First-principles data

We ran r2SCAN meta-GGA on BaMgAuGa₂ (space group #44) and found that its cell parameter a is 4.458 Å, its unit-cell parameter b is 4.627 Å, its cell length c is 11.47 Å, its crystallographic density D_x is 6.994 g/cc, its average nearest-neighbour interatomic distance is 2.852 Å and its minimum nearest-neighbour distance is 2.691 Å.
We ran optPBE-vdW on Ti19MnGe14 (space group P312) and found that its near-Fermi-level density of states (DOS, window half-width ≈ 0.4 eV) is 0.749 states/eV per atom, its degree of spin polarisation around E_F is 2.18 % and its largest local magnetic moment (spin contribution) is 2.148 Bohr magnetons.
We ran rVV10 on a sheet of NbSe2Br2 (space group C2/m) (1 layer) and found that its ionization potential (IP) is 5.39 eV.
When zinc-blende aluminium antimonide is calculated with r2SCAN0, the theoretical widest band gap in the vicinity of the Fermi level is 2.527 eV and the theoretical occupied-unoccupied gap is 2.527 eV. As measured, AlSb (F-43m) has a band gap of 1.6 eV (sphalerite, 298 K).
When an indium substitutional on silicon (site 1 of 5) in ordered Sn₀.₁₈₇₅Si₀.₃₁₂₅Ge₀.₅ (space group #156) (1-in-15 replacement) is calculated with DFT (PBEsol), the theoretical occupied-unoccupied gap is 0.000 eV.
When Ti6ZnAl (space group Pm-3) is calculated with DFT (PBEsol), the near-Fermi-level density of states (DOS, window half-width ≈ 0.4 eV) is 1.199 states/eV per atom.
We ran DFT-LDA on titanium(I) fluoride (space group #166) and found that its near-Fermi-level density of states (DOS, window half-width ≈ 0.2 eV) is 0.340 states/eV per atom and its Fermi-surface average of v_F is 1.613 10⁵ m/s.
When neutral interstitial vanadium in Rb₂VCl₅Br (space group #107) (36-site supercell, all Δμ = 0 relative to the elemental phases) is calculated with r2SCAN+D3(BJ) (remark: doubtful: the run may have ended in a false, metastable or unconverged electronic or spin state), the formation energy E_f is -3.45 eV.
When a thin (110)-oriented layer of Nb₅Pd₄As₄ (approximately 7 Å thick, with Pt on the outermost Pd sites) is calculated with optB88-vdW, the theoretical band gap is 0.00 eV.
When Cs₂Tl₃Cl₅(010) (space group #12) (slab thickness = 6.8 Å) is calculated with DFT (PBEsol), the electron affinity (EA) is 1.87 eV.
When As substituting for Cu in delafossite ScCuO2 (space group R-3m) (1 in 7) is calculated with r2SCAN meta-GGA, the net spin magnetisation per cell is 2 Bohr magnetons.
When the neutral ruthenium vacancy (8-fold site) in Ru₂CoNi₂Al₃ (space group #160) (cell size N_atoms = 32) is calculated with HSE06 hybrid DFT, the near-Fermi-level density of states (DOS, window half-width ≈ 0.4 eV) is 0.225 states/eV per atom, the degree of spin polarisation around E_F is -1.80 %, the net spin magnetisation per cell is 11.02 Bohr magnetons and the largest local magnetic moment (spin contribution) is 2.297 Bohr magnetons.
We ran MS1 on ThPbI₂Br₄ (space group #9) (remark: doubtful: it includes the strain energy of another functional's geometry) and found that its E_mix (ref. ThPbI₆ and ThPbBr₆, both P3̄1c) is 1.792 meV/atom.
We ran HISS on NaGeP(112̄0) (space group #186) (slab thickness = 5.4 Å) and found that its electron affinity (EA) is 2.77 eV.
We ran DFT-LDA on the neutral aluminum vacancy (site 1 of 4) in In₃Al₄P₂As₅ (space group #8) (cell size N_atoms = 42) (remark: doubtful) and found that its net spin magnetisation per cell is 0.000 Bohr magnetons and its largest local magnetic moment (spin contribution) is 0.000 Bohr magnetons.
When LaAg₂Al₂ (space group #129) is calculated with r2SCAN meta-GGA, the cell parameter a is 4.447 Å, the cell length c is 10.80 Å, the crystallographic density D_x is 6.357 g/cc, the average nearest-neighbour interatomic distance is 2.764 Å and the minimum nearest-neighbour distance is 2.577 Å.
When Fe13Co3 (space group P4/mmm) is calculated with DFT-LDA, the near-Fermi-level density of states (DOS, window half-width ≈ 0.4 eV) is 0.913 states/eV per atom, the degree of spin polarisation around E_F is 4.68 % and the largest local magnetic moment (spin contribution) is 2.436 Bohr magnetons.
We ran HSE06 hybrid DFT on CaMgIn(100) (space group #129) (slab thickness = 17.8 Å) (remark: doubtful: it includes the strain energy of another functional's geometry) and found that its specific surface energy is 0.76 J/m2.
We ran HSE06 hybrid DFT on the neutral silicon vacancy (site 1 of 2) in a sheet of silicon diarsenide (cell size N_atoms = 48) and found that its ionization potential (IP) is 5.23 eV.
We ran DFT (PBEsol) on Ta₃MoW₄B₄ (space group #38) and found that its formation energy from the elements is -0.45 eV atom⁻¹.
We ran r2SCAN+rVV10 on a gold substitutional on rhodium (10-fold site) in YRh₄Ga₆ (space group #187) (1-in-12 replacement) (remark: doubtful: it includes the strain energy of another functional's geometry) and found that its energy of substitution is 0.63 eV.
When TiVSn₂S₈ (space group #10) is calculated with HSE06+D3(BJ) (remark: doubtful: it includes the strain energy of another functional's geometry), the formation energy from the elements is -0.90 eV atom⁻¹.
When As substituting for Sb in SrRu4Sb12 (space group Im-3) (1 in 24) is calculated with BEEF-vdW, the near-Fermi-level density of states (DOS, window half-width ≈ 0.4 eV) is 0.635 states/eV per atom.
We ran HISS on ordered Hf₀.₅Ti₀.₅Ag₅ (space group #139) and found that its near-Fermi-level density of states (DOS, window half-width ≈ 0.4 eV) is 0.357 states/eV per atom.